When the (100) surface of Rh5Bi8 [C2/m] is calculated with r2SCAN+rVV10, the work function Φ is 4.1 eV.
When the (116) surface of TiNi2Si2 [I4/mmm] is calculated with DFT (r2SCAN), the work function Φ is 4.5 eV.
We ran DFT (r2SCAN) on cubic AlGeRu$_{2}$(331) surface [Fm$\bar{3}$m] and found that its work function Φ is 4.6 eV.
When the (001) surface of Ba2La2GeS3 [Pmma] is calculated with r2SCAN+rVV10, the work function Φ is 1.8 eV.